First-principles data

Calculations on thermal ALD of Ru on Ru(0001) from Ru(cod)(CO)3, then (CH3)3CNH2 (doses: 10 Pa for 2 s then 100 Pa for 10 s, with 5 s purges, cod: 1,5-cyclooctadiene) with a mean-field microkinetic model on RPBE//rev-vdW-DF2 (worse than guessing on published processes) (remark: this model missed its lab check; the model has no sink for the precursor's carbon, so any that stays limits growth; no growth of Ru, with solid C favoured; that may be false, as this functional puts deposition too far uphill) yield a net growth per cycle (GPC) of Ru at 100 °C of 0.00 atoms/nm², a net growth per cycle (GPC) of Ru at 200 °C of 0.00 atoms/nm², a net growth per cycle (GPC) of Ru at 300 °C of 0.00 atoms/nm² and a net growth per cycle (GPC) of Ru at 400 °C of 0.00 atoms/nm².
Calculations on thermal ALD of RuSi on Ru/Si-terminated CsCl-type RuSi(110) from [RuCl2(CO)3]2, then SiH4, then H2 (doses: 10 Pa for 2 s then 100 Pa for 10 s then 100 Pa for 10 s, with 5 s purges) with a mean-field microkinetic model on r²SCAN+rVV10//rev-vdW-DF2 (worse than guessing on published processes) (remark: this model missed its lab check; growth from the precursor alone may be false; the model has no sink for the precursor's carbon, so any that stays limits growth; some by-products' volatility is assumed; self-limited growth, off the film's composition) yield a net growth per cycle (GPC) of Ru at 200 °C of 13 atoms/nm² and a net growth per cycle (GPC) of Si at 200 °C of 19 atoms/nm².